DFT results

formula; case; method; remark; ¹⁷O quadrupole coupling C_Q (eQV_zz/h) [MHz]
reduced-density amorphous InGaZnO4 (ρ = 5.24 g cm⁻³); O atom (bonded to 2 In and 1 Ga at 1.85 to 2.17 Å), defect-free, quenched sample 1; HSE06 on r2SCAN geometries; "such values missed their lab check; a learned potential made the glass"; 3.97